Calculated properties

Within HSE06, CuIrTe4 (C2/m) is found to have a bandgap calculated with spin–orbit coupling (SOC) of 0.00 eV.